First-principles data

FeCo3 in Immm was studied in r2SCAN, where its log moment slope with log volume equals 0.39 and its hydrostatic bulk modulus equals 204 GPa.